Simulation summary

rev-vdW-DF2 run on a-SiO2 terminated by OH at an areal density of 4.1 nm⁻², band of the antisymmetric deformation of CH3 bonded to O (2 modes per cell) at the reacting site after the step O-H* + SiMe3(OMe) → O-SiMe2(OMe)* + CH4, cell covering 1.5 square nanometres (remark: such values missed their lab check in r2SCAN+rVV10; one small patch, and a learned potential made the glass; the product may have lower forms) finished: intensity-weighted band centre (harmonic) = 1444 1/cm